crystal & system & theory & theoretical bandgap energy [eV] & expt. \\
\hline
wurtzite magnesium telluride(10$\bar{1}$0) & slab thickness = 4.0 Å & HSE06@PBE & 3.6 & bulk MgTe (β, wurtzite, P63mc): band gap = 3.49 eV (direct) \\